A (110) slab of AlFeMnV [No. 216] (film thickness 6.0 Å) was studied in r2SCAN meta-GGA (remark: doubtful), where its density of states N(E) averaged over approximately E_F ± 0.2 eV equals 0.548 states/eV per atom, its electron spin polarization in an energy window around E_F equals -24.01 % and its max. atomic spin moment m_s equals 3.564 μB.
Within SevenNet-0 (machine-learned potential), Si6CSn4Ge [P1] is found to have a ΔH_f of 0.26 eV atom⁻¹.